First-principles data

We ran DFT-LDA on Ti3SeS2 (#8) (uniaxially strained by +0.8% along [100]) (remark: doubtful) and found that its N(E) within ~0.2 eV of EF is 0.201 states/eV per atom.
When cubic perovskite BaRuO3 (Pm-3m) (+2% uniaxial strain along [111]) is calculated with revPBE (remark: doubtful), the N(E) within ~0.2 eV of EF is 0.503 states/eV per atom and the highest spin moment of any atom is 1.166 μB.